| formula | symmetry | functional | theoretical band-gap energy [eV] |
|---|---|---|---|
| KLaZrTiO6 | F-43m | PBEsol | 2.30 |
| Cd3Mg3SSe5 | Cm | GW (G0W0 from r2SCAN) | 2.80 |
| TeAsBr | C2/m | HSE06+D3 | 0.80 |
| ScSb3Se4TeS | Pm | rev-vdW-DF2 | 0.21 |